First-principles data

[HSE06] TaVP₂O₁₀ (#8) (remark: doubtful: it includes the strain energy of another functional's geometry): ΔE_mix vs. C2/m VPO₅ and C2/m TaPO₅ = 13.72 meV per atom